DFT results

CHGNet 0.3.0 (machine-learned potential) predicts that an ordered Mg0.5Zn0.5O(110) slab (No. 123) (thickness t = 8.5 Å) has a surface energy per unit area of 0.57 J/m2. r2SCAN predicts that substitutional Ga on the Ni site (site 3 of 3) in Ni3 Pd3 Rb4 S8 (No. 5) (substitution level 1/6) has a unit-cell edge length a of 5.861 Å, a lattice parameter b of 27.51 Å, a c-axis lattice parameter of 6.094 Å, an average distance from the impurity site to the 4 nearest atoms of 2.339 Å and a lattice volume change on a per-atom basis of 1.623 %. r2SCAN+SOC predicts that a sheet of Cu1 O2 Sn1 (No. 99) (4L) has a work function of 5.24 eV. PBEsol predicts that a neutral Ge-site vacancy (next to 3 Ge and 1 Sn) in ordered Sn0.25Si0.25Ge0.5 (No. 156) (36 atoms per supercell) has an average outward displacement of the defect's nearest neighbors of -0.294 Å and a largest host-atom relaxation distance of 0.730 Å. HSE06@PBE gives a sheet of Pt4 S4 Se1 Te3 (remark: doubtful) an ionization potential of 6.59 eV. PBE gives the (11-20) surface of LiCuSn2 (P-3m1) (8.5 Å film) a near-Fermi-level density of states (DOS, window half-width ≈ 0.2 eV) of 0.395 states/eV per atom. HSE06@PBE gives the (110) surface of NaC (I41/acd) (9.6 Å film) an EA of 1.27 eV. rSCAN predicts that a sheet of WSSe (P-3m1) (2 layers) has an EA of 3.53 eV. MACE-MPA-0 (machine-learned potential) gives CaSi4 (Fmmm) (remark: doubtful) a V/N of 18.4 Å³/atom. MS2 predicts that Al3 N4 Y1 (No. 8) has a calculated width of the largest electronic gap close to EF of 2.660 eV and a calculated HOMO-LUMO gap of 2.660 eV. LDA gives Se8 Sn1 Ti3 (No. 164) (remark: doubtful: it includes the strain energy of another functional's geometry) an E_f of -0.88 eV/atom. PBEsol gives a neutral Co-on-Al antisite defect in Al4 Co1 Cu1 (No. 123) (24 atoms per supercell) a near-Fermi-level density of states (DOS, window half-width ≈ 0.4 eV) of 0.502 states/eV per atom.